{"formula": "Cs2HgS2", "sg": "C2/m, monoclinic", "xc": "mTASK", "average electron effective mass [m₀]": 0.82}
{"formula": "Ba2SiO4", "sg": "P21/m", "case": "-1.2% biaxial strain in the (100) plane", "xc": "LDA", "average electron effective mass [m₀]": 0.45}
{"formula": "CdSc4Sb4Se", "sg": "R3m, rhombohedral", "case": "in the unit cell of CdAl4Sb4Se", "xc": "r²SCAN", "average electron effective mass [m₀]": 1.80}
{"formula": "Mg2Cd3ZnO6", "sg": "P2/m, monoclinic", "xc": "vdW-DF-cx", "remark": "doubtful: the gap is so narrow that the bands may be inverted", "average electron effective mass [m₀]": 0.18}